formula & system & theory & E(ε) − E(0) [meV/atom] & uniaxial stress (tension positive) [GPa] \\
\hline
vacancy-ordered double perovskite SnCs$_{2}$I$_{6}$ & +1% [111] uniaxial strain & WC & 0.367 & 0.281 \\